r2SCAN meta-GGA predicts that HfSe₂ (hafnium diselenide) (P6₃/mmc, hexagonal) (2 GPa) (remark: doubtful: it includes the strain energy of another functional's geometry) has an enthalpy relative to the octahedral (1T) structure of 202.7 meV/atom.